Simulation summary

HSE06 gives Mg4Te3Se (space group Pm-3m) (remark: doubtful: it includes the strain energy of another functional's geometry) an enthalpy of mixing ΔH_mix from the Fm-3m end members MgSe and MgTe of 40.03 meV per atom.

HSE06 predicts that ordered MgTe0.25Se0.75 (space group Pm-3m) (remark: doubtful: it includes the strain energy of another functional's geometry) has an enthalpy of mixing ΔH_mix from the Fm-3m end members MgSe and MgTe of 46.30 meV per atom.